Relaxed structures from a DFT study of these cases:
- B on C's site with added H near the interface of SiO2 on the polar faces of 4H-SiC
- B on C's site near the interface of SiO2 on the polar faces of 4H-SiC

They can include metastable forms and reference structures, such as a clean host or a free molecule. Learned potentials proposed many of the starting structures, and made any amorphous part.

A periodic cell (BC90H9O63Si120, net moment 2 μB), relaxed in r2SCAN:
283
Lattice="11.0972 0 0 -0.4268 11.089 0 -0.8096 0.6209 25.9901" pbc="T T T"
C 4.062 4.635 0.488
C 4.93 1.635 0.626
C 3.17 7.623 0.61
C 10.847 0.108 0.745
C 7.96 1.038 0.719
C 1.885 2.381 0.742
C 0.97 5.299 0.713
C 6.16 6.86 0.68
C 8.276 9.022 0.685
C 2.315 10.558 0.735
C 10.013 3.048 0.771
C 7.035 3.889 0.756
C 9.181 6.063 0.8
C 0.179 8.285 0.782
C 5.303 9.814 0.761
Si 3.625 2.899 1.214
Si 2.753 5.851 1.153
Si 6.596 2.175 1.326
Si 5.74 5.127 1.275
Si 7.853 7.318 1.338
Si 4.879 8.082 1.311
Si 1.891 8.816 1.319
Si 7.033 10.317 1.25
Si 4.032 11.042 1.337
Si 1.456 0.658 1.358
Si 0.605 3.576 1.37
Si 8.737 4.314 1.377
Si -0.228 6.582 1.418
Si 9.981 9.496 1.362
Si 9.631 1.361 1.48
C 3.62 2.902 3.14
C 2.749 5.841 3.11
C 1.463 0.665 3.237
C 6.596 2.154 3.212
C 0.618 3.606 3.25
C 5.731 5.108 3.177
C 7.873 7.317 3.223
C 4.88 8.068 3.193
C 1.898 8.802 3.206
C 9.998 9.518 3.247
C 7.036 10.307 3.17
C 4.034 11.038 3.214
C 9.601 1.385 3.317
C 8.735 4.354 3.251
C -0.227 6.568 3.272
Si 6.177 0.431 3.831
Si 3.179 1.183 3.825
Si 5.31 3.384 3.827
Si 2.341 4.124 3.809
Si 7.438 5.592 3.844
Si 4.45 6.337 3.802
Si 1.492 7.07 3.829
Si 6.589 8.57 3.823
Si 3.603 9.301 3.827
Si 0.209 1.892 3.908
Si 8.298 2.631 3.877
Si 10.445 4.84 3.88
Si 9.579 7.802 3.878
Si 0.618 10.024 3.866
Si 8.724 10.748 3.886
C 6.186 0.425 5.713
C 3.17 1.188 5.716
C 5.315 3.377 5.734
C 2.344 4.123 5.725
C 7.444 5.594 5.74
C 4.468 6.327 5.704
C 1.469 7.064 5.721
C 6.588 8.566 5.728
C 3.605 9.309 5.702
C 0.2 1.894 5.787
C 8.299 2.632 5.761
C 10.443 4.844 5.762
C 9.58 7.805 5.765
C 0.619 10.029 5.765
C 8.723 10.752 5.772
Si 4.038 11.034 6.328
Si 1.487 0.665 6.395
Si 9.579 1.393 6.381
Si 6.588 2.136 6.371
Si 3.615 2.889 6.378
Si 0.643 3.624 6.377
Si 8.73 4.359 6.369
Si 5.734 5.105 6.355
Si 2.763 5.849 6.377
Si -0.225 6.573 6.367
Si 7.86 7.328 6.358
Si 4.871 8.07 6.362
Si 1.912 8.792 6.383
Si 10.009 9.53 6.393
Si 7.007 10.281 6.384
H 3.177 7.57 7.031
C 5.728 5.114 8.246
C -0.221 6.573 8.249
C 7.86 7.335 8.241
C 1.468 0.675 8.291
C 9.578 1.394 8.259
C 6.611 2.159 8.261
C 3.613 2.9 8.284
C 0.646 3.623 8.26
C 8.738 4.366 8.251
C 2.751 5.822 8.297
C 4.9 8.064 8.285
C 1.86 8.782 8.298
C 10.004 9.535 8.284
C 7.015 10.291 8.287
B 4.011 11.051 8.261
Si 7.009 3.871 8.846
Si 9.162 6.112 8.835
Si 7.876 0.928 8.925
Si 1.919 2.396 8.932
Si 10.042 3.107 8.857
Si 4.038 4.61 8.93
Si 1.046 5.339 8.921
Si 6.172 6.824 8.903
Si 3.179 7.563 8.927
Si 0.176 8.284 8.914
Si 8.296 9.044 8.913
Si -0.67 11.265 8.916
Si 4.924 1.691 8.972
Si 5.339 9.756 8.977
Si 2.295 10.482 8.954
C 10.05 3.098 10.722
C 6.987 3.855 10.701
C 9.158 6.122 10.687
C 7.876 0.928 10.84
C 1.91 2.409 10.843
C 4.038 4.614 10.839
C 1.047 5.343 10.833
C 6.164 6.83 10.801
C 3.187 7.57 10.842
C 0.185 8.292 10.807
C 8.292 9.049 10.809
C 2.308 10.516 10.843
C -0.672 11.276 10.81
C 4.889 1.672 10.906
C 5.316 9.777 10.863
Si 8.732 4.357 11.122
Si 1.466 0.678 11.433
Si 5.77 5.093 11.41
Si -0.263 6.561 11.418
Si 7.879 7.302 11.408
Si 1.886 8.796 11.45
Si 10.011 9.546 11.415
Si 9.585 1.43 11.469
Si 6.608 2.174 11.48
Si 3.601 2.908 11.524
Si 0.604 3.621 11.471
Si 2.76 5.846 11.473
Si 4.895 8.056 11.492
Si 7.024 10.287 11.468
Si 4.014 11.008 11.493
C 8.738 4.341 12.847
C 1.472 0.681 13.29
C 5.813 5.082 13.293
C -0.289 6.535 13.32
C 7.898 7.274 13.306
C 1.871 8.793 13.324
C 10.013 9.562 13.286
C 6.623 2.181 13.413
C 0.563 3.628 13.428
C 2.779 5.859 13.381
C 4.915 8.054 13.433
C 7.021 10.284 13.353
C 4.016 10.983 13.419
C 9.584 1.456 13.451
C 3.58 2.925 13.487
Si 7.635 5.441 13.822
Si 8.356 2.883 13.91
Si 10.194 4.796 13.875
Si 4.55 6.298 13.949
Si 1.416 7.071 13.925
Si 9.593 7.818 13.872
Si 0.614 10.048 13.912
Si 6.165 0.43 13.987
Si 3.161 1.15 13.985
Si 0.224 1.878 14.017
Si 5.346 3.414 13.989
Si 6.659 8.53 13.989
Si 8.728 10.783 13.955
Si 2.244 4.196 14.066
Si 3.551 9.219 14.056
C 8.72 4.412 15.173
H 1.251 7.137 15.372
O 9.536 7.953 15.504
O 6.046 0.428 15.602
O 2.956 1.029 15.617
O 5.508 3.625 15.621
O 4.784 6.163 15.579
O 6.987 8.569 15.622
O 0.664 10.218 15.559
O 8.734 10.527 15.588
O 0.428 1.668 15.679
O 1.988 4.482 15.682
O 3.322 8.945 15.674
Si 1.529 0.551 16.246
Si 8.485 9.016 16.157
H 8.701 4.455 16.259
Si 5.18 4.914 16.548
H 10.399 1.758 17.108
Si 2.393 5.132 17.12
O 2.438 6.749 17.12
Si 3.076 8.245 17.133
Si 6.216 0.747 17.162
O 7.443 1.786 17.318
O 3.873 4.567 17.435
O 6.27 5.284 17.676
O 8.752 8.967 17.724
O 4.881 1.455 17.764
O 4.542 8.175 17.799
O 1.224 11.51 17.847
O 6.079 10.406 17.883
O 10.008 1.532 17.964
O 2.09 9.108 18.085
O 1.489 4.577 18.342
Si 8.598 2.157 18.389
O 8.716 3.779 18.521
O 8.945 6.485 18.705
Si 5.574 9.066 18.65
Si 8.386 7.99 18.955
Si 1.474 10.328 18.956
O 6.774 8.066 19.062
Si 4.553 2.215 19.163
O 2.99 2.599 19.292
Si 5.881 5.039 19.273
O 5.488 3.483 19.43
Si 8.7 5.08 19.489
Si 1.877 3.699 19.665
H 4.83 5.934 19.749
O 0.054 10.016 19.651
O 8.145 1.456 19.778
O 4.839 9.552 19.99
O 0.524 2.99 20.209
O 7.229 5.232 20.151
O 2.495 10.671 20.189
O 4.963 1.161 20.309
O 9.042 8.587 20.292
O 9.806 4.873 20.642
Si 4.05 10.763 20.686
Si 10.085 9.698 20.823
O 2.43 4.653 20.884
Si 8.66 1.172 21.278
Si -0.521 3.605 21.3
O 9.248 10.995 21.309
O 9.509 2.484 21.727
O 1.044 6.706 21.745
O -0.231 9.038 22.08
O 7.344 0.931 22.21
Si 1.645 5.257 22.175
O 4.516 10.66 22.234
O 0.404 4.226 22.5
Si 0.189 7.644 22.752
Si 5.62 11.523 23.069
O 9.959 6.802 23.193
O 2.527 5.528 23.504
O 5.221 1.577 23.824
O 1.138 7.916 24.042
O 8.832 4.46 24.086
O 4.095 3.703 24.201
O 2.619 1.582 24.346
O 9.769 2.034 24.305
O 5.083 5.988 24.294
O 3.936 8.179 24.254
O 6.677 8.248 24.258
O 2.386 10.113 24.315
O 8.707 10.375 24.315
O 6.16 10.656 24.307
O -0.003 11.235 24.314
Si 9.586 5.878 24.459
Si 3.678 5.181 24.594
Si 4.069 2.209 24.734
Si 5.323 7.512 24.803
Si 2.442 8.559 24.752
Si 7.317 9.668 24.823
Si 1.497 11.317 24.884
Si 9.631 11.625 24.872
Si 8.8 3.122 25.033
O 7.449 2.139 25.311
O -0.098 5.665 25.273
O 8.54 6.761 25.341
H 0.991 3.015 25.636
H 6.261 4.503 25.652
H -0.658 8.859 25.677
H 4.462 10.444 25.659

A periodic cell (BC90H9O63Si120), relaxed in r2SCAN:
283
Lattice="11.0972 0 0 -0.4268 11.089 0 -0.8096 0.6209 25.9901" pbc="T T T"
C 4.06 4.629 0.494
C 4.928 1.628 0.633
C 3.169 7.616 0.613
C 10.845 0.103 0.746
C 7.958 1.033 0.72
C 1.883 2.375 0.744
C 0.97 5.294 0.717
C 6.159 6.853 0.684
C 8.275 9.016 0.685
C 2.313 10.552 0.74
C 10.012 3.044 0.773
C 7.032 3.883 0.763
C 9.181 6.058 0.804
C 0.178 8.279 0.784
C 5.301 9.807 0.766
Si 3.623 2.893 1.219
Si 2.752 5.845 1.159
Si 6.594 2.169 1.33
Si 5.737 5.121 1.282
Si 7.853 7.312 1.34
Si 4.878 8.074 1.313
Si 1.889 8.808 1.321
Si 7.033 10.311 1.25
Si 4.03 11.034 1.343
Si 1.453 0.653 1.359
Si 0.603 3.572 1.372
Si 8.736 4.309 1.38
Si -0.228 6.577 1.424
Si 9.98 9.49 1.362
Si 9.63 1.357 1.481
C 3.617 2.894 3.146
C 2.749 5.835 3.117
C 1.46 0.661 3.238
C 6.593 2.146 3.217
C 5.728 5.102 3.185
C 7.874 7.311 3.224
C 4.881 8.058 3.196
C 1.896 8.794 3.209
C 9.998 9.513 3.245
C 7.037 10.301 3.17
C 4.031 11.025 3.225
C 9.598 1.382 3.317
C 0.617 3.603 3.252
C 8.733 4.348 3.254
C -0.225 6.564 3.278
Si 6.18 0.422 3.831
Si 3.172 1.177 3.827
Si 5.307 3.377 3.832
Si 2.338 4.119 3.814
Si 7.436 5.587 3.848
Si 4.448 6.33 3.814
Si 1.492 7.063 3.841
Si 6.591 8.563 3.824
Si 3.601 9.281 3.825
Si 0.205 1.89 3.909
Si 8.295 2.626 3.881
Si 10.443 4.837 3.884
Si 9.58 7.798 3.88
Si 0.616 10.02 3.865
Si 8.726 10.744 3.886
C 6.176 0.405 5.717
C 3.171 1.166 5.724
C 5.311 3.372 5.739
C 2.342 4.118 5.732
C 7.441 5.59 5.742
C 4.455 6.331 5.722
C 1.488 7.064 5.739
C 6.59 8.559 5.728
C 3.595 9.25 5.713
C 0.194 1.896 5.784
C 8.291 2.626 5.766
C 10.44 4.844 5.764
C 9.584 7.803 5.764
C 0.621 10.025 5.763
C 8.726 10.751 5.768
Si 4.017 10.966 6.243
Si 1.472 0.668 6.396
Si 9.574 1.393 6.385
Si 6.582 2.132 6.378
Si 3.612 2.886 6.387
Si 0.637 3.626 6.38
Si 8.726 4.358 6.373
Si 5.73 5.103 6.362
Si 2.762 5.841 6.381
Si -0.22 6.573 6.37
Si 7.865 7.323 6.362
Si 4.89 8.05 6.369
Si 1.897 8.786 6.386
Si 10.011 9.529 6.396
Si 7.02 10.272 6.389
H 4.77 0.85 7.597
C 5.73 5.111 8.249
C -0.214 6.585 8.248
C 7.867 7.334 8.24
C 1.435 0.697 8.287
C 9.565 1.403 8.259
C 6.589 2.15 8.278
C 3.609 2.914 8.303
C 0.643 3.639 8.261
C 8.737 4.367 8.251
C 2.758 5.86 8.281
C 4.9 8.052 8.266
C 1.897 8.798 8.277
C 10.023 9.538 8.281
C 7.06 10.28 8.283
B 4.039 11.027 8.291
Si 7.007 3.872 8.848
Si 9.166 6.119 8.833
Si 7.873 0.926 8.926
Si 1.904 2.414 8.934
Si 10.039 3.115 8.857
Si 4.028 4.633 8.926
Si 1.053 5.357 8.915
Si 6.17 6.828 8.894
Si 3.193 7.585 8.921
Si 0.201 8.301 8.905
Si 8.318 9.047 8.907
Si 5.374 9.767 8.929
Si 2.266 10.548 8.915
Si -0.683 11.278 8.912
Si 4.9 1.753 9.056
C 10.052 3.103 10.721
C 6.988 3.858 10.704
C 9.164 6.126 10.685
C 7.876 0.931 10.841
C 1.909 2.419 10.844
C 4.038 4.623 10.839
C 1.053 5.352 10.828
C 6.17 6.835 10.795
C 3.195 7.581 10.831
C 0.195 8.303 10.799
C 8.301 9.052 10.806
C 5.322 9.783 10.845
C 2.316 10.533 10.816
C -0.671 11.283 10.808
C 4.885 1.681 10.94
Si 8.736 4.364 11.121
Si 1.469 0.684 11.426
Si 5.773 5.102 11.408
Si -0.256 6.57 11.41
Si 7.885 7.307 11.402
Si 1.895 8.809 11.433
Si 10.016 9.551 11.41
Si 9.587 1.434 11.467
Si 6.621 2.18 11.49
Si 3.593 2.925 11.537
Si 0.604 3.632 11.47
Si 2.764 5.859 11.469
Si 4.906 8.066 11.479
Si 7.026 10.284 11.459
Si 4.021 10.999 11.486
C 8.741 4.346 12.846
C 1.476 0.687 13.284
C 5.816 5.088 13.291
C -0.284 6.544 13.314
C 7.902 7.28 13.301
C 1.878 8.805 13.31
C 10.018 9.568 13.282
C 7.025 10.287 13.349
C 9.587 1.462 13.45
C 6.627 2.186 13.418
C 0.565 3.636 13.426
C 2.782 5.869 13.377
C 4.92 8.06 13.425
C 4.02 10.986 13.413
C 3.58 2.934 13.493
Si 7.638 5.448 13.82
Si 8.362 2.89 13.912
Si 10.198 4.805 13.872
Si 4.553 6.307 13.944
Si 1.42 7.083 13.916
Si 9.597 7.825 13.867
Si 0.619 10.054 13.905
Si 6.169 0.432 13.983
Si 3.164 1.153 13.981
Si 0.227 1.884 14.012
Si 5.35 3.422 13.99
Si 6.663 8.534 13.983
Si 3.557 9.223 14.049
Si 8.732 10.787 13.951
Si 2.244 4.207 14.066
C 8.725 4.421 15.172
H 1.257 7.156 15.363
O 9.54 7.957 15.499
O 6.046 0.429 15.6
O 2.96 1.031 15.614
O 5.511 3.634 15.623
O 4.785 6.171 15.576
O 6.989 8.572 15.618
O 0.669 10.222 15.553
O 8.737 10.53 15.585
O 0.433 1.672 15.675
O 1.985 4.493 15.682
O 3.325 8.948 15.667
Si 1.532 0.554 16.241
Si 8.487 9.018 16.152
H 8.707 4.465 16.258
Si 5.18 4.924 16.546
H 10.399 1.759 17.107
Si 2.392 5.141 17.12
O 2.435 6.757 17.118
Si 3.078 8.251 17.127
Si 6.217 0.749 17.159
O 7.443 1.788 17.317
O 3.873 4.576 17.433
O 6.269 5.294 17.677
O 8.753 8.968 17.72
O 1.649 0.426 17.843
O 4.881 1.456 17.762
O 4.542 8.179 17.796
O 6.081 10.409 17.882
O 10.009 1.535 17.964
O 2.093 9.116 18.08
O 1.491 4.584 18.344
Si 8.598 2.158 18.388
O 8.714 3.78 18.522
Si 5.575 9.069 18.648
O 8.945 6.487 18.705
Si 8.387 7.992 18.952
Si 1.475 10.333 18.952
O 6.775 8.069 19.062
Si 4.554 2.218 19.159
O 2.991 2.603 19.289
Si 5.88 5.044 19.273
O 5.489 3.486 19.425
Si 8.699 5.082 19.49
Si 1.878 3.702 19.664
O 0.057 10.02 19.651
O 8.146 1.455 19.777
H 4.829 5.935 19.752
O 4.84 9.556 19.988
O 0.525 2.993 20.206
O 7.228 5.235 20.151
O 2.495 10.677 20.185
O 4.964 1.167 20.309
O 9.044 8.589 20.288
O 9.804 4.874 20.644
Si 4.05 10.767 20.682
Si 10.087 9.699 20.821
O 2.431 4.652 20.886
Si 8.66 1.171 21.277
Si -0.521 3.605 21.298
O 9.249 10.995 21.31
O 9.51 2.483 21.727
O 1.046 6.704 21.747
O -0.232 9.035 22.078
O 7.345 0.931 22.211
Si 1.645 5.254 22.177
O 4.514 10.664 22.232
O 0.403 4.225 22.501
Si 0.189 7.642 22.753
Si 5.62 11.521 23.069
O 9.959 6.799 23.196
O 2.525 5.523 23.509
O 5.221 1.571 23.832
O 1.136 7.914 24.044
O 8.833 4.457 24.088
O 4.091 3.696 24.209
O 9.768 2.029 24.306
O 5.081 5.98 24.299
O 3.935 8.172 24.257
O 6.676 8.24 24.261
O 2.387 10.108 24.321
O 8.706 10.37 24.317
O 6.159 10.648 24.304
O -0.004 11.229 24.318
O 2.618 1.575 24.351
Si 9.588 5.875 24.462
Si 3.675 5.175 24.599
Si 4.067 2.201 24.74
Si 5.322 7.504 24.806
Si 2.441 8.553 24.755
Si 7.316 9.662 24.823
Si 1.496 11.31 24.888
Si 9.63 11.62 24.872
Si 8.799 3.118 25.034
O 7.447 2.135 25.312
O -0.096 5.661 25.276
O 8.543 6.757 25.345
H 0.991 3.012 25.639
H 6.256 4.497 25.658
H -0.657 8.85 25.679
H 4.458 10.439 25.663

A periodic cell (BC90H9O63Si120, charge -1, net moment 1 μB), relaxed in r2SCAN:
283
Lattice="11.0972 0 0 -0.4268 11.089 0 -0.8096 0.6209 25.9901" pbc="T T T"
C 4.073 4.64 0.489
C 4.942 1.639 0.627
C 3.181 7.626 0.612
C 10.859 0.11 0.746
C 7.973 1.041 0.719
C 1.895 2.384 0.742
C 0.984 5.302 0.721
C 6.173 6.863 0.679
C 8.29 9.023 0.681
C 2.327 10.561 0.739
C 10.025 3.053 0.773
C 7.048 3.895 0.755
C 9.196 6.067 0.806
C 0.193 8.287 0.786
C 5.315 9.816 0.761
Si 3.635 2.904 1.219
Si 2.765 5.856 1.165
Si 6.609 2.181 1.326
Si 5.751 5.132 1.283
Si 7.867 7.321 1.343
Si 4.892 8.084 1.316
Si 1.904 8.819 1.33
Si 7.048 10.318 1.252
Si 4.045 11.044 1.345
Si 1.468 0.662 1.365
Si 0.617 3.579 1.379
Si 8.75 4.319 1.383
Si -0.212 6.586 1.431
Si 9.995 9.498 1.367
Si 9.644 1.365 1.486
C 3.63 2.909 3.135
C 2.761 5.848 3.115
C 1.477 0.669 3.239
C 6.609 2.161 3.206
C 5.741 5.113 3.18
C 7.888 7.32 3.223
C 4.894 8.067 3.19
C 1.915 8.807 3.211
C 10.014 9.521 3.245
C 7.054 10.307 3.162
C 4.051 11.04 3.218
C 9.615 1.389 3.319
C 0.629 3.609 3.254
C 8.749 4.359 3.252
C -0.209 6.574 3.282
Si 6.202 0.436 3.822
Si 3.193 1.191 3.831
Si 5.319 3.387 3.829
Si 2.351 4.13 3.816
Si 7.449 5.595 3.849
Si 4.46 6.342 3.816
Si 6.602 8.572 3.826
Si 3.621 9.299 3.84
Si 0.225 1.893 3.923
Si 8.312 2.635 3.882
Si 10.458 4.846 3.89
Si 1.51 7.08 3.854
Si 9.594 7.807 3.886
Si 0.634 10.029 3.875
Si 8.741 10.75 3.891
C 6.235 0.433 5.69
C 3.202 1.197 5.708
C 5.324 3.382 5.729
C 2.351 4.133 5.727
C 7.451 5.597 5.739
C 4.464 6.341 5.719
C 1.508 7.09 5.75
C 6.603 8.566 5.725
C 3.636 9.294 5.712
C 0.223 1.891 5.798
C 8.315 2.638 5.76
C 10.455 4.854 5.767
C 9.595 7.809 5.768
C 0.631 10.031 5.766
C 8.744 10.754 5.77
Si 4.096 11.045 6.276
Si 1.524 0.649 6.423
Si 9.593 1.395 6.387
Si 6.6 2.143 6.37
Si 3.621 2.895 6.38
Si 0.65 3.626 6.383
Si 8.738 4.364 6.372
Si 5.736 5.109 6.359
Si 2.768 5.853 6.383
Si -0.203 6.585 6.374
Si 7.873 7.329 6.363
Si 4.894 8.068 6.366
Si 1.932 8.835 6.408
Si 10.027 9.534 6.402
Si 7.032 10.278 6.388
H 2.955 10.734 7.492
C 6.581 2.141 8.249
C 5.724 5.103 8.244
C 7.859 7.327 8.241
C 1.436 0.681 8.325
C 9.554 1.394 8.261
C 3.593 2.919 8.285
C 0.636 3.631 8.264
C 8.729 4.36 8.251
C 2.751 5.852 8.284
C -0.224 6.576 8.252
C 4.889 8.029 8.265
C 1.879 8.776 8.31
C 10.011 9.533 8.291
C 7.025 10.268 8.278
B 4.001 11.014 8.264
Si 6.989 3.854 8.834
Si 9.156 6.11 8.831
Si 7.843 0.912 8.911
Si 4.865 1.676 8.938
Si 1.899 2.401 8.935
Si 10.03 3.105 8.853
Si 4.021 4.619 8.916
Si 1.047 5.348 8.913
Si 6.159 6.817 8.889
Si 3.179 7.571 8.928
Si 0.186 8.287 8.912
Si 8.295 9.044 8.901
Si 5.306 9.759 8.921
Si -0.691 11.276 8.917
Si 2.244 10.501 9.009
C 10.036 3.093 10.721
C 6.971 3.845 10.693
C 9.148 6.115 10.685
C 7.854 0.919 10.832
C 4.023 4.612 10.834
C 1.038 5.342 10.831
C 6.153 6.824 10.794
C 3.177 7.569 10.844
C 0.172 8.289 10.811
C 8.281 9.042 10.805
C 5.296 9.77 10.847
C -0.694 11.273 10.819
C 4.859 1.662 10.891
C 1.893 2.407 10.851
C 2.278 10.514 10.882
Si 8.716 4.351 11.113
Si 1.441 0.678 11.445
Si 5.757 5.089 11.397
Si -0.274 6.557 11.411
Si 7.867 7.298 11.396
Si 9.994 9.54 11.412
Si 6.999 10.274 11.448
Si 9.562 1.424 11.46
Si 6.583 2.161 11.457
Si 3.586 2.903 11.515
Si 0.589 3.62 11.467
Si 2.75 5.844 11.467
Si 4.889 8.057 11.479
Si 1.871 8.787 11.457
Si 4.004 10.997 11.48
C 8.721 4.336 12.84
C 1.452 0.681 13.304
C 5.798 5.077 13.286
C -0.303 6.53 13.319
C 7.884 7.27 13.301
C 1.857 8.785 13.335
C 9.999 9.557 13.289
C 7.006 10.277 13.346
C 6.603 2.174 13.4
C 0.547 3.626 13.432
C 2.766 5.855 13.381
C 4.903 8.048 13.431
C 4.002 10.978 13.419
C 9.564 1.453 13.451
C 3.564 2.922 13.488
Si 7.618 5.437 13.813
Si 8.335 2.877 13.898
Si 10.176 4.791 13.869
Si 4.537 6.294 13.94
Si 1.401 7.062 13.926
Si 9.579 7.812 13.866
Si 0.599 10.043 13.914
Si 8.711 10.778 13.947
Si 6.151 0.424 13.975
Si 3.147 1.146 13.981
Si 0.204 1.877 14.019
Si 5.331 3.408 13.978
Si 6.645 8.525 13.98
Si 2.232 4.191 14.061
Si 3.542 9.214 14.05
C 8.699 4.406 15.166
H 1.236 7.119 15.375
O 9.522 7.946 15.502
O 6.046 0.427 15.598
O 2.945 1.028 15.619
O 5.498 3.617 15.616
O 4.771 6.156 15.576
O 6.973 8.564 15.62
O 0.651 10.213 15.566
O 8.718 10.524 15.585
O 0.41 1.665 15.688
O 1.983 4.477 15.685
O 3.318 8.945 15.677
Si 8.472 9.011 16.146
Si 1.518 0.549 16.242
H 8.679 4.449 16.252
Si 5.173 4.907 16.537
H 10.391 1.742 17.096
Si 2.391 5.129 17.116
O 2.435 6.746 17.128
Si 3.073 8.242 17.128
Si 6.21 0.747 17.153
O 7.435 1.786 17.324
O 3.871 4.564 17.437
O 6.265 5.278 17.669
O 8.742 8.967 17.718
O 4.875 1.457 17.759
O 4.537 8.171 17.802
O 1.22 11.509 17.846
O 6.068 10.409 17.887
O 10.006 1.534 17.961
O 2.092 9.105 18.09
O 1.489 4.577 18.344
Si 8.595 2.156 18.386
O 8.713 3.778 18.524
Si 5.569 9.066 18.649
O 8.941 6.487 18.708
Si 8.382 7.993 18.95
Si 1.474 10.328 18.952
O 6.77 8.068 19.066
Si 4.55 2.214 19.157
O 2.986 2.596 19.297
Si 5.875 5.038 19.263
O 5.483 3.482 19.432
Si 8.695 5.08 19.489
Si 1.877 3.7 19.665
H 4.826 5.933 19.741
O 0.056 10.016 19.652
O 8.148 1.457 19.779
O 4.835 9.548 19.993
O 7.222 5.232 20.145
O 0.522 2.994 20.209
O 2.494 10.673 20.188
O 4.965 1.159 20.302
O 9.04 8.591 20.287
O 9.799 4.874 20.645
Si 4.049 10.763 20.685
Si 10.086 9.697 20.821
O 2.432 4.652 20.885
Si 8.662 1.172 21.278
Si -0.522 3.609 21.301
O 9.251 10.995 21.308
O 9.511 2.484 21.728
O 1.051 6.706 21.744
O -0.23 9.035 22.076
O 7.345 0.933 22.206
Si 1.65 5.257 22.177
O 4.517 10.667 22.233
O 0.406 4.23 22.499
Si 0.199 7.645 22.755
Si 5.623 11.525 23.071
O 9.97 6.802 23.197
O 2.534 5.526 23.504
O 5.227 1.581 23.825
O 1.153 7.921 24.037
O 8.848 4.463 24.087
O 4.102 3.706 24.201
O 2.628 1.583 24.346
O 9.785 2.038 24.306
O 5.089 5.993 24.288
O 3.946 8.184 24.254
O 6.687 8.25 24.253
O 2.395 10.117 24.317
O 8.715 10.383 24.311
O 6.169 10.654 24.302
O 0.008 11.237 24.315
Si 9.599 5.881 24.468
Si 3.686 5.184 24.6
Si 4.076 2.213 24.741
Si 5.334 7.514 24.806
Si 2.453 8.563 24.759
Si 7.329 9.67 24.824
Si 1.507 11.32 24.892
Si 9.643 11.628 24.876
Si 8.815 3.125 25.038
O 7.464 2.142 25.308
O -0.083 5.675 25.277
O 8.552 6.764 25.345
H 0.997 3.019 25.637
H 6.276 4.514 25.651
H -0.641 8.857 25.681
H 4.471 10.447 25.659
